Simulation summary

V₃CrPt₁₂ (space group Im3̄m) was studied in r²SCAN, where its magnetization M equals 0.45 μ_B/atom.
Within HSE06, a (112̄0) slab of Rh₂Co₃Ni (space group P3m1) (thickness t = 3.9 Å) is found to have a magnetization M of 1.61 μ_B/atom.
Within r2SCAN+rVV10, a (110) slab of Hf₄ZrCo₅ (space group P4/mmm) (thickness t = 8.8 Å) is found to have a magnetization M of 0.26 μ_B/atom.
Within PBEsol, RbCaVI₆ (space group P312) is found to have a magnetization M of 0.22 μ_B/atom.